Formula; System; Method; Remark; Result
fluorinated (1̄11) face of monoclinic-phase HfO₂ carrying 18.3 fluorine atoms per square nanometer; "I atom (in HfI3; bonded to Hf; one of 3 alike) of reacted HfI4 (split into HfI3 (on F) and I (on Hf)), coverage = 0.76/nm2"; HSE06 ΔSCF on r²SCAN+rVV10 geometries; "not checked against measurements; the surface is metastable, as it has a lower form; other products may be lower"; EB(I 3d5/2) − EB(I 3d5/2, I bonded to Hf in HfI₄ gas) -1.20 eV
F⁻ attack on a Ge(OH)₃-OGeH₃ cluster representing GeO₂ with Ge–O bond rupture in aqueous medium; with 3 extra explicit water molecules and 1 M etchant, via an associative route; ωB97M-V/SMD//B3LYP-D4; "this method missed its lab check; the change with temperature is unreliable"; "Δ‡G at 80 °C (greatest increase from the reactants or any preceding local minimum) 86.2 kJ mol⁻¹; log10 of the reaction rate per bond in 1/s from the Eyring equation at 80 °C with 1 M etchant 0.1"
CCl₂I⁻ + F dissociation channel of isolated CFCl₂I⁻; -; ωB97M-V//ωB97X-D3(BJ); not checked against measurements; energy change on dissociation at 0 K 3.88 eV
gas-phase abstraction Ni(dmap)2 + OH → Ni(CH3N(CH3)CH2CH(CH2)O)(dmap) + H2O; dmap: 1-dimethylamino-2-propoxide; transition-state theory with Eckart tunneling on ωB97M-V//ωB97X-D3(BJ); "not checked against measurements; overstated, as the saddle lies below the reactants"; "log₁₀ reaction probability per collision (100 °C, high-pressure limit) -2.0; log₁₀ reaction probability per collision (200 °C, high-pressure limit) -2.5; log₁₀ reaction probability per collision (300 °C, high-pressure limit) -2.8; log₁₀ reaction probability per collision (400 °C, high-pressure limit) -3.0"
MoCl₂⁻ + Cl dissociation channel of isolated MoCl₃⁻; -; ωB97M-V//ωB97X-D3(BJ); not checked against measurements; energy change on dissociation at 0 K 4.10 eV
solid Mo(C5H4tBu)2Cl2; molecular crystal, space group P21; rev-vdW-DF2; -; "mean r(Mo–Cl) 2.504 Å; mean r(Mo–C) 2.329 Å; shortest intermolecular chlorine–hydrogen contact distance 2.45 Å; shortest intermolecular carbon–hydrogen contact distance 2.66 Å; closest approach of hydrogen atoms in different molecules 2.16 Å"
the aqueous conversion of [WO2(H2PO4)(OH)(H2O)2] (distorted octahedral, singlet, ligand bound by 1 phosphoryl O, protonated at phosphoryl O ×2) to [WO2(H3PO4)(OH)2(H2O)] (octahedral, singlet, ligand bound by 1 phosphoryl O, protonated at phosphoryl O ×3); "balanced by liquid water; ligand, in any protonation state: phosphate"; LC-ωPBE-D3(BJ)/SMD//B3LYP-D4 with no outer waters; not checked against measurements; standard free energy change ΔG° at 25 °C 7.5 kJ mol⁻¹
amorphous InGaZnO_x (In/Ga/Zn molar ratio 4/2/3); O atom (bonded to 2 In and 1 Ga at 1.82 to 2.11 Å), undefected host, quenched structure no. 2; r²SCAN with semicore states; "such values missed their lab check; a learned potential made the glass"; oxygen-17 quadrupolar coupling C_Q 3.99 MHz